{"compound": "TiV2Mo", "space_group": "F-43m", "system": "(110) surface, 4.3 Å film", "method": "DFT (PBEsol)", "DOS within ~0.2 eV of E_F [states/eV per atom]": 1.744}
{"compound": "La3Si4Sr3", "space_group": "C2", "system": "V(Sr)^0 defect (12-fold site), 30-atom cell", "method": "DFT (r2SCAN)", "mean radial shift ⟨Δr⟩ of the defect's first neighbours (negative if inward) [Å]": -0.053, "maximum change in position of a host atom [Å]": 0.235}
{"compound": "La2Rh4Ge3Si", "space_group": "P-4m2", "system": "neutral Ge vacancy (4-fold site), 40-atom cell, from the pure elements", "method": "r2SCAN+SOC", "remark": "doubtful: it includes the strain energy of another functional's geometry", "E_f [eV]": 1.65}
{"compound": "AsP5", "system": "P(As)^0 defect in a sheet, 30-atom cell", "method": "sX-LDA", "calculated largest energy gap near the Fermi level [eV]": 1.338, "calculated highest occupied to lowest unoccupied eigenvalue gap [eV]": 1.338}
{"compound": "S2SeZn3", "space_group": "P-4m2", "system": "Te(Se) defect, 1 in 8", "method": "DFT (PBEsol)", "substitution energy E_sub [eV]": 0.85}
{"compound": "Mn2Zn5Ga", "space_group": "Pbam", "system": "neutral H interstitial, 32-atom cell, from the pure elements", "method": "DFT (PBEsol)", "E_f [eV]": 0.42}
{"compound": "Cd2Cl12Ir2KRb", "space_group": "C2", "method": "DFT (r2SCAN)", "remark": "doubtful", "directional harmonic mean hole mass ⟨1/m_h*⟩⁻¹ [mₑ]": 3.050}
{"compound": "Ga5N2P3 (100)", "space_group": "Imm2", "system": "3.6 Å film", "method": "hybrid DFT (HSE06)", "surface energy [J/m2]": 0.55}
{"compound": "Cd3Se4Sn", "space_group": "I-42m", "method": "AM05", "directional harmonic mean hole mass ⟨1/m_h*⟩⁻¹ [mₑ]": 0.754}
{"compound": "Y6RuGa2", "space_group": "P-62m", "system": "(10-10) surface, 20.0 Å film", "method": "optPBE-vdW", "remark": "doubtful: it includes the strain energy of another functional's geometry", "surface energy [J/m2]": 1.10}
{"compound": "ZrOTe", "space_group": "P4/nmm", "system": "I substituting for Te, 1 in 8", "method": "LMBJ", "remark": "doubtful", "total spin moment m_s of the cell [Bohr magnetons]": 1}
{"compound": "SrPdRuGe2", "space_group": "I-4m2", "method": "DFT (PBEsol)", "DOS within ~0.2 eV of E_F [states/eV per atom]": 0.351, "polycrystalline shear modulus in the Voigt-Reuss-Hill approximation [GPa]": 59.45, "Hill Young's modulus E_H [GPa]": 147.6, "second-order elastic constant C11 [GPa]": 184.9, "second-order elastic constant C12 [GPa]": 76.92, "second-order elastic constant C13 [GPa]": 59.91}